Crystal, Space group, System, Theory, Remark, Result
beta-silicon carbide, -, "platinum at the silicon position (PtSi), spin magnetic moments of 2 and 3 μB in charge states 0 and -1, respectively", r²SCAN, "the spin is unsure; the carrier changes its orbital on the way; such barriers missed their lab check, and real ones can be far lower", classical electron capture barrier at charge 0 from the configuration coordinate diagram 0.00 eV; Marcus barrier for electron capture in charge state 0 0.00 eV; Marcus barrier height for hole trapping at the defect with charge -1 1.28 eV
m-hafnium oxide, -, "complex formed by an oxygen vacancy defect and magnesium at the hafnium position (VO–MgHf), O site, CN = 3 (Hf), d_avg = 2.08 Å, M = 0 μB (q = +2), 1 μB (q = +1)", DD-r2SCAN, "one charge is never the lowest (negative U); the carrier changes its orbital on the way; one vibration describes it poorly; the host also self-traps holes; such barriers missed their lab check, and real ones can be far lower", "classical hole trapping barrier from configuration-coordinate potential energy curves, defect charge +1 before capture 0.50 eV"
magnesium oxide, Fm-3m, "rhodium at the magnesium position (RhMg), spin magnetic moments of 0 and 1 μB in charge states +1 and 0, respectively", r²SCAN, "from an extrapolated curve; such barriers missed their lab check, and real ones can be far lower", classical electron capture barrier at charge +1 from the configuration coordinate diagram 0.22 eV
cubic yttrium oxide, Ia-3, "iron at the yttrium position (FeY), Y site in a shell of 6 O, mean radius 2.28 Å, charge states -1 and -2 with net moments of 4 μB and 3 μB respectively, the -1 state being metastable", r²SCAN, "a real capture probably passes through an excited state; such barriers missed their lab check, and real ones can be far lower", classical electron capture barrier at charge -1 from the configuration coordinate diagram 0.12 eV
HZO, Pc, "silver at the hafnium position (AgHf), spin magnetic moments of 1 and 0 μB in charge states -2 and -3, respectively", DD-r2SCAN, "the host also self-traps holes; from an extrapolated curve; such barriers missed their lab check, and real ones can be far lower", "classical hole trapping barrier from configuration-coordinate potential energy curves, defect charge -3 before capture 1.36 eV"
beta-silicon nitride, P63/m, "complex formed by a silicon-on-nitrogen antisite defect and aluminum at the silicon position (SiN–AlSi), N site in a shell of 3 Si, mean radius 1.73 Å, charge states +3 and +2 with net moments of 1 μB and 0 μB respectively, the +3 state being metastable", DD-r2SCAN, "it has rearranged away from the named sites; one charge is never the lowest (negative U); such barriers missed their lab check, and real ones can be far lower", "classical hole trapping barrier from configuration-coordinate potential energy curves, defect charge +2 before capture 0.04 eV; Marcus barrier height for hole trapping at the defect with charge +2 0.04 eV"
wurtzite beryllium oxide, P63mc, "hydrogen interstitial (H_i), total spin moment of 0 μB in the +1 charge state and 1 μB in the 0 charge state, with a metastable structure in the 0 charge state", HSE, "one charge is never the lowest (negative U); from an extrapolated curve; such barriers missed their lab check, and real ones can be far lower", classical electron capture barrier at charge +1 from the configuration coordinate diagram 0.02 eV; Marcus barrier for electron capture in charge state +1 0.03 eV; Marcus barrier height for hole trapping at the defect with charge 0 1.01 eV
wurtzite aluminum nitride, P63mc, "complex formed by an aluminum vacancy defect and sulfur at the nitrogen position (VAl–SN), spin magnetic moments of 3 and 2 μB in charge states +1 and 0, respectively", HSE, "the spin is unsure; the carrier changes its orbital on the way; such barriers missed their lab check, and real ones can be far lower", "classical hole trapping barrier from configuration-coordinate potential energy curves, defect charge 0 before capture 0.23 eV; Marcus barrier height for hole trapping at the defect with charge 0 0.23 eV"
diamond (carbon), -, "substitutional oxygen (OC), spin magnetic moments of 1 and 0 μB in charge states -1 and -2, respectively", DD-r2SCAN, "such barriers missed their lab check, and real ones can be far lower", classical electron capture barrier at charge -1 from the configuration coordinate diagram 0.00 eV; Marcus barrier for electron capture in charge state -1 0.00 eV
alpha-Al2O3, R-3c, "Pt on Al's site, net spin 0 μB at charge +1 and 1 μB at charge 0", HISS, "from an extrapolated curve; such barriers missed their lab check, and real ones can be far lower", classical electron capture barrier at charge +1 from the configuration coordinate diagram 1.42 eV
rutile germanium dioxide, -, "technetium at the germanium position (TcGe), spin magnetic moments of 3 and 2 μB in charge states 0 and -1, respectively", DD-r2SCAN, "such barriers missed their lab check, and real ones can be far lower", classical electron capture barrier at charge 0 from the configuration coordinate diagram 0.00 eV; Marcus barrier for electron capture in charge state 0 0.00 eV
low quartz (silica), -, "complex formed by zirconium at the silicon position and sulfur at the oxygen position (ZrSi–SO), total spin moment of 1 μB in the +3 charge state and 0 μB in the +2 charge state, with a metastable structure in the +3 charge state", r²SCAN, "it has rearranged away from the named sites; an unsure charge correction; one charge would lose its carrier to a band; such barriers missed their lab check, and real ones can be far lower", "classical hole trapping barrier from configuration-coordinate potential energy curves, defect charge +2 before capture 0.75 eV"